Calculated properties

monoclinic MoCo4 (C2/m, no. 12)
functional: DFT (PBEsol)
volume: 11.1 Å³ per atom

HfTe, film with its surfaces parallel to the (11-20) planes, thickness ~7 Å, S replacing the outermost Te atoms
functional: rev-vdW-DF2
work function: 3.66 eV

tetragonal ZrRh5Si (P4/mmm, no. 123), neutral Ar interstitial, supercell of 28 atoms
functional: SCAN+rVV10
density of states within about 0.4 eV of the Fermi level: 0.673 states/eV per atom

TaNi2Al, film with its surfaces parallel to the (110) planes, thickness ~13 Å, Co replacing the outermost Ni atoms
functional: HSE06 hybrid DFT
work function: 4.52 eV

orthorhombic TlCNS (Pbcm, no. 57)
functional: r2SCAN meta-GGA
energy of formation: -0.06 eV per atom
measured: formation enthalpy 6.8 kcal/mol, or 0.0737 eV/atom (single crystal, 298 K)

monoclinic ScClI2 (C2/m, no. 12), ultrathin sheet, 1-layer-thick film
functional: PET-OMat-S+D3(BJ) (machine-learned potential)
cleavage energy: 0.18 J/m²

HfTiN2 (I41/amd)
functional: DFT-LDA
energy of formation: -2.40 eV per atom

Mg14YSn (Amm2)
functional: HSE03
density of states within about 0.4 eV of the Fermi level: 0.424 states/eV per atom

orthorhombic Co6Fe3Al2In (Immm, no. 71)
functional: HSE06 hybrid DFT
energy of formation: -0.33 eV per atom

orthorhombic V6W5Mo(001) (Immm, no. 71), d_slab = 12.9 Å
functional: PET-MAD-S 1.6 (machine-learned potential)
surface energy: 3.34 J/m²

monoclinic ordered Ag2CdGeSe0.5S0.5Te3 (Pm, no. 6)
functional: HSE12
calculated band gap: 0.73 eV

tetragonal TiV5Sb2 (P-4m2, no. 115), In dopant on a Sb site, sublattice concentration 1/8
functional: r2SCAN meta-GGA
substitution energy: 1.55 eV